formula & symmetry & case & functional & remark & result \\
\hline
SiH3 adsorbed on Mo/Si-terminated tetragonal MoSi2(110) & - & - & RPBE//rev-vdW-DF2 & the same calculation in rev-vdW-DF2 missed its lab check & E_f (vs. SiH4(g), H2(g)) -0.51 eV \\
amorphous HfO2 with 6.7 OH per nm² & - & Zr atom (in C8H25N4Zr; bonded to 4 N, and to 2 O of the surface) of reacted Zr(NMe2)4 (turned into C8H25N4Zr (with H from the slab, on Hf and O)), coverage 0.84 per nm² & r2SCAN ΔSCF on r2SCAN+rVV10 geometries & its lab check passed, but had no case like this; one small patch, and a learned potential made the glass; its calibration, in a metal, may not carry over; other products may be lower; less sure for a transition metal in a compound & binding energy Eb of the zirconium 3d5/2 level with respect to the vacuum level of the surface without adsorbates (calibrated to one measured line) 185.84 eV \\
an O vacancy in amorphous In-Ga-Zn oxide (In:Ga:Zn = 1:1:4) & - & 156-atom sample no. 1 & DD-PBE0 & a learned potential made the glass; not checked against measurements & effective long-range hopping barrier with the deepest site as energy zero, charge +2 1.70 eV \\
WSi2 & - & [1-11] step on the (110) surface, C11b structure, unreconstructed, one layer high, from the vicinal (2 1 -1) surface with terraces 5.9 Å wide, lowest-energy edge termination in PBEsol at midway chemical potentials, whose least coordinated atom is Si with 5 neighbours, stoichiometric, for the W atom with 7 neighbours within 3.13 Å & PBEsol & - & outward relaxation perpendicular to the vicinal surface relative to the bulk-terminated position -0.15 angstrom; mean bond strain with respect to the bulk crystal -2.4 %; occupied d-band center relative to the Fermi level -2.34 eV \\
a-Si3N4 surface bearing 4.3 NH2 groups and 4.3 NH groups per nm² & - & reaction N-H* + SiMe2(C2H4CF3)(NMe2) → N-SiMe2(C2H4CF3)* + HNMe2 (SiMe2(C2H4CF3)(NMe2) = (dimethylamino)dimethyl(3,3,3-trifluoropropyl)silane), 1.16 nm² cell, gas at 10 Pa & transition-state theory on HSE06-D3(BJ)//r2SCAN+rVV10 & not checked against measurements; its edge-sharing tetrahedra may be unusually reactive; one patch of a glass that a learned potential made; the slab has a lower form & Ea,des of the gaseous product at 250 °C (Arrhenius) 0.37 eV; 250 °C desorption rate constant of the gaseous product, as log10(k/s⁻¹) 12.5 \\
cubic rocksalt (B1) Al0.67Sc0.33N with calcium and hafnium substituting 2.08% and 2.08% of the cations, respectively & - & stress-free, one quasi-random Al30Sc16HfCaN48 cell & LDA & the same calculation in r2SCAN+rVV10 missed its lab check & total energy difference with respect to the wurtzite phase 12.1 meV per formula unit \\
α-cristobalite SiO2(101) with 4.9 single silanols per nm² & - & C atom (in C12H14Hf; bonded to H, 2 C and Hf; one of 8 alike) of the adsorbed product of the step O-Hf(MeCp)2(OMe)* + H → O-Hf(MeCp)2* + MeOH (earlier: Hf(MeCp)2Me(OMe) binds at O-H and loses Me as CH4), coverage 0.61 per nm² & HSE06 ΔSCF on r2SCAN+rVV10 geometries & not checked against measurements; the product may have lower forms & core-level C 1s binding-energy shift (relative to C bonded to H, 2 C and Hf in gaseous Hf(MeCp)2Me(OMe), 1.42, 1.42 and 2.50 Å from its heavy neighbours) -0.13 eV \\
Si(111) terminated with one H per outermost Si atom & - & etch step (*Si)Si(OH)3 + H2O(g) → *SiH + Si(OH)4(g) (H2O breaking the last Si-Si back bond), 1.15 nm² cell & r2SCAN+rVV10 & this method missed its lab check on barriers; the reference surface relaxed to a lower form & energy barrier from the adsorbed state 1.34 eV; ΔETS (relative to the separated reactants) 0.84 eV; barrier for the reverse step, starting from the adsorbed products 1.96 eV \\
Ir & Fm-3m, cubic & unsupported (111) film with a thickness of 1.78 nm, made, 8 atomic layers, with 7.8 F atoms/nm² adsorbed in an ordered layer on the top face, 300 K, current along [10-1] & PBEsol on rescaled r2SCAN geometries & not checked against measurements & ballistic Landauer conductance per width 32.3 G₀/nm; Sharvin conductance per unit cross section GSh/A 1.42 ×10¹⁵ S/m²; bulk-normalized ballistic conductance per area 0.692; relative conductivity σ/σ_bulk (constant-τ approximation, same τ for both) 0.512; ballistic conductance ratio G/G_clean (same crystallographic direction) 0.815 \\
amorphous In-Ga-Zn oxide (In:Ga:Zn = 2:1:2) & - & O atom (of a hydroxyl; neighbours Ga at 1.96 Å (which has 5 O), In at 2.25 Å (6 O), In at 2.43 Å (5 O); H at 0.991 Å; 0.99 Å from the defect) at interstitial H (charge -1; as a hydroxyl; nearest metals Ga at 2.3 Å, In at 2.4 Å, In at 2.6 Å, Zn at 2.7 Å and In at 2.9 Å) & LAK on r2SCAN geometries & such values missed their lab check; a learned potential made the glass; metals trap two of the electrons, and in HSE06 such forms are almost never as stable as charge +1 & ¹⁷O QCC (C_Q) -5.18 MHz; asymmetry parameter of the nuclear quadrupole interaction 0.62 \\
4H-SiC & - & O interstitial adjacent to the H interstitial (O_i–H_i), 4H polytype, charge 0, spin 1/2, about C1 symmetry, nucleus: Si with 4 C at 1.87 to 1.90 Å, 2.75 Å from the atom with the most spin & PBEsol on HSE06 geometries & this charge is never the stable one; the isotropic part lacks core polarization & ²⁹Si isotropic hyperfine coupling constant 0.61 MHz; axial component b of the ²⁹Si hyperfine tensor (A∥ = a + 2b) -2.22 MHz \\
the gas-phase oxidative addition Rh(C2H4)2(acac) + HCl → RhH(C2H4)2(acac)Cl & - & acac: acetylacetonate & transition-state theory with Eckart tunneling on PW6B95-D3(BJ)//ωB97X-D3(BJ) & the same calculation in ωB97M-V missed its lab check on rates; may be far slower at low pressure & log10 rate constant (cm3 molecule-1 s-1, 100 °C, high-P limit) -22.5; log10 rate constant (cm3 molecule-1 s-1, 200 °C, high-P limit) -20.5; log10 rate constant (cm3 molecule-1 s-1, 300 °C, high-P limit) -19.1; log10 rate constant (cm3 molecule-1 s-1, 400 °C, high-P limit) -18.2 \\
reaction CF3OH(g) → CF2OH(g) + F(g) & - & parent molecule: trifluoromethanol & CCSD(T)//ωB97X-D3(BJ) & not checked against measurements & bond dissociation energy at 0 K 5.47 eV \\
reaction Ru(dmbd)(CO)3* → Ru(CH3C(CH)C(CH2)CH3)(CO)3* + H* on Ru(0001) precovered with 7.5 H per nm² & - & 1.59 nm² cell, dmbd: 2,3-dimethylbutadiene & optB88-vdW//rev-vdW-DF2 & the same calculation in rev-vdW-DF2 missed its lab check on clean surfaces' barriers; DFT didn't follow the whole path & Ea,app (from the gas-phase reactant) -2.78 eV; ΔETS relative to the clean surface (gas-phase reference for both) 0.44 eV \\
baddeleyite (ZrO2) & - & substitutional Nb on the Zr site (Nb_Zr) & DD-RSH-CAM & this method missed its lab check on levels & zero-phonon line for hole capture in charge state 0 4.38 eV; relaxation energy for hole capture in charge state 0 1.00 eV; mean phonon energy ħω for hole capture at q = 0 81 meV; Huang–Rhys factor S (lower bound, hole capture, q = 0) 12.5; classical activation energy for non-radiative capture of a hole by the defect with charge 0 2.84 eV; Eem (radiative h⁺ capture, initial charge 0) 3.38 eV \\
isolated Ti atom on a suspended pristine 1H-NbS2 monolayer & - & at the transition state for passing through & rev-vdW-DF2 & - & magnitude of z relative to the sheet midplane 0.96 angstrom; Ti Bader charge 1.45 e; Ti magnetic moment (Hirshfeld) 0.00 μB; total magnetisation 0 μB; nearest-neighbour Ti–S distance 2.24 angstrom; nearest-neighbour Ti–Nb distance 2.67 angstrom \\
CaCu5-type YCu5 & - & - & RPBE & not checked against measurements & λ 0.253; λtr along the a axis 0.249; transport electron-phonon coupling constant λtr along c 0.286; logarithmically averaged phonon energy ħω_log 12.9 meV \\
bare TiN(100) substrate compared with an amorphous Si3N4 substrate exposing 4.3 NH2 and 4.3 NH sites per nm² & - & initial uptake of (2,4-dimethylpentadienyl)(ethylcyclopentadienyl)ruthenium after the inhibitor butanethiol (100 Pa; a layer with a one-molecule gap in each cell wherever it stays), precursor at 10 Pa & transition-state theory on rev-vdW-DF2//r2SCAN+rVV10 (no better than guessing on published processes) & this method missed its lab check on sticking probabilities; first steps on ideal surfaces, not a film's selectivity; one patch of a glass that a learned potential made; the limits are for a further step that takes 1 s or no time; the slab has a lower form; this approach missed its lab check on selectivity; uptake on Si3N4 may be too low; uptake on TiN(100) may be too low & lower limit of the base-10 logarithm of the rate of uptake on TiN(100) relative to that on Si3N4 at 150 °C -68.1; lower limit of the base-10 logarithm of the rate of uptake on TiN(100) relative to that on Si3N4 at 250 °C -50.3; lower limit of the base-10 logarithm of the rate of uptake on TiN(100) relative to that on Si3N4 at 350 °C -43.2; log10 of the TiN(100)/Si3N4 uptake rate ratio, upper limit, at 150 °C -54.5; log10 of the TiN(100)/Si3N4 uptake rate ratio, upper limit, at 250 °C -45.2; log10 of the TiN(100)/Si3N4 uptake rate ratio, upper limit, at 350 °C -39.0 \\
clean RuAl(110) slab & - & surface Ru atom (bonded to H, 6 Al and 4 Ru; level with the adsorbate-free surface's top heavy atom) beside reacted (benzene)(1,3-cyclohexadiene)ruthenium (split into C12H13Ru (on Al and Ru) and H (on Ru)), coverage 1.00 per nm² & RPBE ΔSCF on r2SCAN+rVV10 geometries & its lab check passed, but had no case like this; its calibration, in a metal, may not carry over; other products may be lower & BE(Ru 3d5/2) relative to the Fermi edge with single-line experimental calibration 278.65 eV \\
F at the Ir(111)/TiN(111) coincidence interface with N-terminated TiN & - & one solute atom per 1.02 nm², matched at 16:13 surface cells, rotated by 13.9°, TiN strained by 0.8% and 0.8% & r2SCAN & this method missed its lab check; an idealized interface, with no sites tried inside the TiN & Rice-Wang change in work of separation per solute atom, solute on the TiN fracture surface (negative if embrittling) -2.39 eV; change in work of separation per unit area, solute on the TiN fracture surface -0.37 J m⁻² \\
Si2N2O & Cmc2_1, orthorhombic & O-on-N antisite (O_N), charge -2, spin 1/2, about C1 symmetry, nucleus: Si with 2 O at 1.66 to 1.78 Å and 2 N at 1.80 to 1.82 Å, with the most spin & PBEsol on HSE06 geometries & this charge is never the stable one & Voronoi atomic spin population ρ 0.257 electrons \\
amorphous InGaZnO4 of low density (5.53 g/cm³) & - & Zn atom (bonded to 4 O; 3.28 Å from the defect) at an O vacancy (charge 0; the missing O was bonded to 2 In and 1 Ga; nearest metals In at 1.5 Å, In at 2.0 Å, Ga at 2.9 Å, Ga at 3.2 Å and In at 3.2 Å) & r2SCAN & such values missed their lab check; a learned potential made the glass; the sign means little, as η is near 1 & ⁶⁷Zn quadrupolar coupling constant C_Q -45.8 MHz; asymmetry parameter of the nuclear quadrupole interaction 1 \\
α-Al2O3 & - & O self-interstitial adjacent to substitutional Cl on the O site (O_i–Cl_O), charge +1, atom: Al with 5 O at 1.76 to 2.04 Å and 1 Cl at 2.30 Å, 2.3 Å from the defect & r2SCAN & - & ground-state partial charge on aluminum from Bader analysis 2.50 e; defect-induced change in the Bader charge on aluminum -0.01 e \\
amorphous In-Ga-Zn oxide (In:Ga:Zn = 1:2:1) & - & O atom (bonded to 1 In, 1 Ga and 1 Zn; 2.37 Å from the defect) at an O vacancy holding two H (charge 0; as two H on metals; the missing O was bonded to 3 In; nearest metals In at 2.1 Å, In at 2.1 Å, In at 2.1 Å, Ga at 3.2 Å and Zn at 3.7 Å) & HSE06 on r2SCAN geometries & such values missed their lab check; a learned potential made the glass & ¹⁷O QCC (C_Q) 5.65 MHz \\
Ru_Si defect in the topmost plane of the Si-terminated (011) surface of PtSi & - & axes b < a < c, Ru relaxes off the site & rev-vdW-DF2 & - & z(Ru) − z(top atoms of clean surface) -1.83 angstrom; shift of Ru from its lattice site 1.83 angstrom; distance from the ruthenium atom to its nearest silicon neighbor 2.26 angstrom; distance from the ruthenium atom to its nearest platinum neighbor 2.58 angstrom; Bader charge of the ruthenium atom -0.62 e; maximum host-atom displacement 0.91 angstrom \\
B2 TiOs & Pm-3m, cubic & r2SCAN structure & HSE06 & - & specific Sharvin conductance, (001) plane 0.219 ×10¹⁵ S/m²; specific Sharvin conductance, (110) plane 0.220 ×10¹⁵ S/m²; specific Sharvin conductance, (111) plane 0.221 ×10¹⁵ S/m² \\
gaseous MoOF4⁺ & - & doublet, cation of: tetrafluorooxomolybdenum & ωB97X-D3(BJ) & - & largest fluorine–molybdenum–oxygen bond angle 177 ° \\
neutral H atom interacting with a neutral C atom in vacuum & - & lowest electronic state found, relative to the separate atoms & scalar-relativistic MP2 & not checked against measurements & E_int at R = 0.6 Å 9.538 eV; E_int at R = 0.7 Å 2.946 eV; E_int at R = 0.8 Å -0.583 eV; E_int at R = 0.9 Å -2.381 eV \\
Br-covered Mo(111) surface (atomic Br adlayer) & - & 1.2 nm² cell & RPBE//rev-vdW-DF2 & - & mean energy of formation per adsorbate from Br2(g) at 10.0 per nm² -1.58 eV \\
AlN(10-10), with one OH on each top Al and one H on each top N, after adsorbing 8.6 HCl per nm² & - & 0.93 nm² cell & rev-vdW-DF2//r2SCAN+rVV10 & a rebuilt layer, which a real surface needn't reach; the starting surface has a lower form & vacuum level offset between the modified and unmodified surfaces (modified minus unmodified), referenced to the bulk-like region of the slab 1.46 eV \\
Mg-Sn co-doped wurtzite AlN with 25% Mg and 25% Sn on the cation sites & - & stress-free, one quasi-random Al24Mg12Sn12N48 cell, single domain & LDA & not checked against measurements & piezoelectric stress constant e33 1.68 C/m²; piezoelectric stress constant e31 -0.67 C/m²; piezoelectric stress constant e15 -0.43 C/m²; e31,f -1.28 C/m² \\
gas-phase dissociation MoPhCl5⁻ → MoCl5⁻ + Ph & - & - & ωB97M-V//ωB97X-D3(BJ) & not checked against measurements; far from the other functionals & dissociation energy at 0 K 0.85 eV \\